Relaxed structures from a DFT study of an ordered monolayer of the phosphonic acid C12H27O3P (R-PO(OH)2 → RPO3* + H2, R = dodecyl) on bare Cu(111)

They can include metastable forms, forms that only their symmetry keeps from distorting, and reference structures, such as a clean host or a free molecule. Many lattices were held, and may come from another functional. Learned potentials proposed many of the starting structures, and made any amorphous part.

A slab (24 C, 28 Cu, 50 H, 6 O and 2 P atoms), relaxed in rev-vdW-DF2 with the first 14 atoms held:
110
Lattice="-6.2938 6.5407 0 -3.7763 -2.1802 0 0 0 42" pbc="T T F"
Cu -3.776 -0.727 1
Cu -1.259 -0.727 1
Cu -5.035 1.453 1
Cu -2.518 1.453 1
Cu -8.811 3.634 1
Cu -6.294 3.634 1
Cu -3.776 3.634 1
Cu -2.518 -1.453 3.055
Cu -6.294 0.727 3.055
Cu -3.776 0.727 3.055
Cu -1.259 0.727 3.055
Cu -7.553 2.907 3.055
Cu -5.035 2.907 3.055
Cu -6.294 5.087 3.055
Cu -6.296 2.183 5.147
Cu -3.77 2.203 5.123
Cu -5.022 4.357 5.144
Cu -3.765 -2.169 5.203
Cu -5.021 0.026 5.157
Cu -2.513 0.029 5.188
Cu -7.546 4.368 5.157
Cu -3.823 -0.713 7.249
Cu -1.31 -0.729 7.247
Cu -4.941 1.54 7.175
Cu -2.511 1.536 7.201
Cu -8.805 3.575 7.218
Cu -6.309 3.649 7.167
O -5.927 2.372 8.679
O -3.351 2.33 8.779
O -4.57 4.659 8.925
O -4.259 -0.51 9.167
O -8.149 5.448 9.18
P -7.118 1.592 9.288
Cu -6.342 5.058 9.441
P -3.127 -0.954 10.124
H -2.211 1.094 10.829
O -9.675 4.284 10.878
C -6.897 1.55 11.076
H -5.963 0.974 11.202
C -2.849 0.352 11.335
H -6.131 3.584 11.295
H -3.833 0.829 11.492
H -3.925 3.102 11.496
C -6.805 2.881 11.832
H -7.794 3.368 11.867
H -1.26 -0.547 12.488
C -2.251 -0.099 12.669
H -2.889 -0.882 13.117
H -5.265 -0.316 13.162
H -5.248 2.182 13.163
C -6.256 2.638 13.243
C -2.108 1.077 13.634
H -5.593 4.67 13.637
H -6.881 1.873 13.742
H -3.103 1.538 13.805
C -6.171 3.87 14.143
H -7.186 4.282 14.299
H -0.476 0.29 14.806
C -1.488 0.703 14.977
H -4.519 3.127 15.326
H -2.076 -0.114 15.443
H -4.602 0.523 15.469
C -5.534 3.537 15.496
C -5.175 -0.298 15.944
H -6.109 2.72 15.973
H -8.656 3.364 15.988
H -2.415 2.288 16.122
C -5.442 4.716 16.464
H -6.458 5.111 16.658
H -3.508 -1.042 17.102
C -4.529 -0.654 17.282
H -7.541 1.77 17.599
H -1.315 0.692 17.75
H -3.894 1.35 17.792
C -4.78 4.349 17.794
C -4.457 0.518 18.259
H -5.343 3.52 18.265
H -7.901 4.169 18.308
H -5.478 0.907 18.44
C -8.46 3.335 18.778
H -5.7 5.907 18.979
H -2.785 -0.231 19.409
C -3.807 0.153 19.593
H -6.779 2.566 19.902
H -4.367 -0.685 20.056
H -3.172 2.153 20.115
C -7.794 2.96 20.103
C -3.737 1.32 20.576
H -4.578 4.307 20.569
H -7.141 4.958 20.632
H -4.759 1.71 20.753
C -7.699 4.119 21.095
H -8.714 4.51 21.301
H -2.074 0.571 21.742
C -3.097 0.956 21.916
H -6.017 3.337 22.201
H -3.661 0.12 22.377
H -6.243 0.774 22.426
C -7.028 3.731 22.414
C -3.035 2.129 22.893
H -7.587 2.897 22.874
H -6.366 5.735 22.978
H -4.058 2.52 23.056
C -6.927 4.887 23.408
H -7.926 5.26 23.684
H -1.379 1.399 24.115
C -2.409 1.772 24.24
H -6.415 4.583 24.335
H -2.986 0.982 24.75
H -6.146 0.464 24.911

A slab (28 Cu atoms), relaxed in rev-vdW-DF2 with the first 14 atoms held:
28
Lattice="-6.2938 6.5407 0 -3.7763 -2.1802 0 0 0 42" pbc="T T F"
Cu -3.776 -0.727 1
Cu -1.259 -0.727 1
Cu -5.035 1.453 1
Cu -2.518 1.453 1
Cu -8.811 3.634 1
Cu -6.294 3.634 1
Cu -3.776 3.634 1
Cu -2.518 -1.453 3.055
Cu -6.294 0.727 3.055
Cu -3.776 0.727 3.055
Cu -1.259 0.727 3.055
Cu -7.553 2.907 3.055
Cu -5.035 2.907 3.055
Cu -6.294 5.087 3.055
Cu -5.036 -0.001 5.143
Cu -2.509 0.002 5.144
Cu -10.053 4.359 5.142
Cu -7.557 4.351 5.138
Cu -6.303 2.176 5.166
Cu -3.785 2.207 5.16
Cu -5.012 4.354 5.167
Cu -3.789 -0.715 7.248
Cu -1.281 -0.702 7.211
Cu -5.029 1.459 7.173
Cu -2.522 1.471 7.198
Cu -6.272 3.605 7.165
Cu -8.783 3.643 7.271
Cu -6.4 5.003 9.072
